Computed values

compound	case	theory	remark	result
α-alumina	germanium-on-aluminum substitution next to a lanthanum-on-aluminum substitution, charge +2, spin 1/2, about C1 symmetry, nucleus: O with 4 Al at 1.84 to 1.98 Å, 2.74 Å from the atom with the most spin	r2SCAN on HSE06 geometries	in a test radical the isotropic part was over 25% off the all-electron value	isotropic ¹⁷O hyperfine coupling a -5.40 MHz; axial ¹⁷O hyperfine coupling b (A∥ = a + 2b) -5.70 MHz
H interstitial near the interfaces of a ZrO₂/SiO₂/Si(001) gate stack	depth 1.4 Å in the amorphous SiO₂, from interface 2 (the first interface between SiO₂ and ZrO₂), 1 O neighbours in charge state +1, 3 Zr in charge state -1	HISS	one site in one model; shallow levels aren't counted; its depth differs with its charge	stable charge with the Fermi level at the VBM of Si 1 e; stable charge with the Fermi level at the CBM of Si -1 e
Mo(CO)₆ adsorbed on the H-precovered (4.8 nm⁻²), Si-terminated (112) surface of tetragonal MoSi₂	supercell area of 1.65 nm²	rev-vdW-DF2	-	net Bader charge on the adsorbate -0.06 e; work function change on adsorption -0.08 eV; highest harmonic wavenumber of the adsorbate 2096 cm-1
single Pb atom adsorbed on Cu(100)	-	r2SCAN+rVV10	-	distance to the nearest Cu atom (at the easiest hop's saddle) 2.55 Å; height above the clean surface's outermost atom (at the easiest hop's saddle) 2.10 Å; Bader charge (at the easiest hop's saddle) 0.33 e; magnitude of its Hirshfeld spin moment (at the easiest hop's saddle) 0.00 μB